Calculated properties

AgGaMg2Te4 (I-42m, no. 121) (+3% uniaxial strain parallel to [001]) was studied in HSE06, where its mean lateral strain ε_lat equals -1.135 %.
Within HSE06, Ba2GeO4 (I4/mmm, no. 139) (-1% uniaxial strain parallel to [001]) is found to have a mean lateral strain ε_lat of 0.269 %.
Within r2SCAN, CCrFe2Sn (P4/mmm, no. 123) (+1.5% uniaxial strain parallel to [001]) is found to have a mean lateral strain ε_lat of -0.169 %.
Within r2SCAN, Al5N2P2Sb (R3m, no. 160) (+2.25% uniaxial strain parallel to [11-20]) is found to have a mean lateral strain ε_lat of -0.638 %.
D022 Ni3V (-0.8% uniaxial strain parallel to [001]) was studied in r2SCAN, where its mean lateral strain ε_lat equals 0.280 %.
Hf2Si (I4/mcm, no. 140) (+1% uniaxial strain parallel to [110]) was studied in r2SCAN, where its mean lateral strain ε_lat equals -0.218 %.
hexagonal close-packed Al (-1.6% uniaxial strain parallel to [0001]) was studied in r2SCAN, where its mean lateral strain ε_lat equals 0.361 %.
Within r2SCAN, ordered Ga0.5Al0.5N (R3m, no. 160) (-0.5% uniaxial strain parallel to [11-20]) is found to have a mean lateral strain ε_lat of 0.118 %.
CuHfSn (P63mc, no. 186) (+1% uniaxial strain parallel to [1-100]) was studied in r2SCAN, where its mean lateral strain ε_lat equals -0.311 %.
Within PBEsol, B2Ru2Tb (I4/mmm, no. 139) (-0.5% uniaxial strain parallel to [110]) is found to have a mean lateral strain ε_lat of 0.050 %.
ordered In0.75Ga0.25Se (R3m, no. 160) (-0.8% uniaxial strain parallel to [11-20]) was studied in r2SCAN+D3(BJ), where its mean lateral strain ε_lat equals 0.211 %.
TaS2 (R-3m) (-1.6% uniaxial strain along [1-100]) was studied in r2SCAN+D3(BJ), where its mean lateral strain ε_lat equals 0.306 %.
Within r2SCAN+D3(BJ), 1T-Se2Ta (-0.8% uniaxial strain parallel to [11-20]) is found to have a mean lateral strain ε_lat of 0.164 %.
ordered PtSe1.2Te0.8 (P3m1, no. 156) (+0.75% uniaxial strain parallel to [11-20]) was studied in r2SCAN+D3(BJ), where its mean lateral strain ε_lat equals -0.305 %.
Within r2SCAN+D3(BJ), delta-GaSe (P63mc) (-2% uniaxial strain along [11-20]) is found to have a mean lateral strain ε_lat of 0.418 %.
BiCa2OSbSr2 (I4mm, no. 107) (+2% uniaxial strain parallel to [001]) was studied in r2SCAN, where its mean lateral strain ε_lat equals -0.348 %.
Within r2SCAN, Cu2GaRh (P4/mmm, no. 123) (+2% uniaxial strain parallel to [110]) is found to have a mean lateral strain ε_lat of -0.571 %.
La4Mg3Ga (R-3m) (+3% uniaxial strain along [1-100]) was studied in r2SCAN, where its mean lateral strain ε_lat equals -0.745 %.
SrCaO2 (I41/amd) (-1.5% uniaxial strain along [110]) was studied in r2SCAN, where its mean lateral strain ε_lat equals 0.352 %.
C2CsCu (P42/mmc, no. 131) (+0.75% uniaxial strain parallel to [110]) was studied in r2SCAN, where its mean lateral strain ε_lat equals -0.368 %.
Within HSE06, kesterite Ag2S4SiZn (-0.8% uniaxial strain parallel to [110]) is found to have a mean lateral strain ε_lat of 0.289 %.
Within r2SCAN, wurtzite ZnSe (P63mc) (+0.5% uniaxial strain along [11-20]) is found to have a mean lateral strain ε_lat of -0.144 %.
Within r2SCAN+D3(BJ), 1T-HfS2 (+3.6% uniaxial strain parallel to [1-100]) is found to have a mean lateral strain ε_lat of -0.637 %.
C5Si2TiW2 (R3m, no. 160) (+3% uniaxial strain parallel to [0001]) was studied in r2SCAN, where its mean lateral strain ε_lat equals -0.686 %.
geikielite (MgTiO3) (R-3) (-1.2% uniaxial strain along [1-100]) was studied in r2SCAN, where its mean lateral strain ε_lat equals 0.352 %.
Within r2SCAN, ordered Sn0.4Si0.4Ge0.2 (R3m, no. 160) (-2.4% uniaxial strain parallel to [0001]) is found to have a mean lateral strain ε_lat of 0.461 %.
B5N4P (I-4, no. 82) (+1.6% uniaxial strain parallel to [001]) was studied in r2SCAN, where its mean lateral strain ε_lat equals -0.284 %.
Pt3SSe2Te3 (P3m1, no. 156) (+1% uniaxial strain parallel to [1-100]) was studied in r2SCAN+D3(BJ), where its mean lateral strain ε_lat equals -0.633 %.
rhombohedral LaAlO3 (R-3c) (-1.6% uniaxial strain along [0001]) was studied in r2SCAN, where its mean lateral strain ε_lat equals 0.314 %.
ordered Mg0.5Zn0.5Hf0.25Zr1.75 (I4mm, no. 107) (+2% uniaxial strain parallel to [001]) was studied in r2SCAN, where its mean lateral strain ε_lat equals -0.791 %.
AlAuZr (P63/mmc, no. 194) (+3% uniaxial strain parallel to [11-20]) was studied in r2SCAN, where its mean lateral strain ε_lat equals -1.317 %.
Within r2SCAN, InY2 (P63/mmc, no. 194) (-1.2% uniaxial strain parallel to [1-100]) is found to have a mean lateral strain ε_lat of 0.433 %.